Calculated properties

Calculations on monoclinic Ge2 Hf3 N8 Si1 (Pm) with GGA-PBEsol (remark: doubtful: the cell and its end members may not have kept one structure) yield a mixing energy relative to GeSi<sub>2</sub>N<sub>4</sub> and GeHf<sub>2</sub>N<sub>4</sub> in the Pm structure of 31.22 meV/atom.